DFT results

TiNbMnRu intermetallic, (110)-oriented slab, about 9 Å thick, with Ni for the outermost Mn by PBEsol → WF 4.5 eV
trigonal Fe5Co intermetallic (P-3m1), (11-20) facet, 7.9 Å film by vdW-DF2 → WF 5.2 eV